Computed values

The reaction O-[C5H13O2Si]* + MoF6 → O-MoF5* + [C5H13O2Si]F at a full inhibitor layer of trimethoxy(propyl)silane (bound by Si(nPr)(OMe)3 + H* → SiC5H13O2* + CH4O; 2.8 per nm²), less one molecule per cell, on non-crystalline SiO2 with 4.1 surface OH groups per square nanometer (surface cell area 1.45 nm²) was studied in optB88-vdW//r²SCAN+rVV10 (remark: not checked against measurements; from a constrained structure, not a true saddle; one patch of a glass that a learned potential made; the slab has a lower form), where its saddle-point energy relative to the isolated reactants equals 1.19 eV and its activation energy from the adsorbed state equals 1.89 eV.